formula & space group & system & functional & RPA-corrected vacancy formation energy of the least electronegative element [eV] \\
\hline
chalcopyrite CdSiAs2 & I-42d & neutral Cd vacancy & r2SCAN with the RPA's correction & 2.42 \\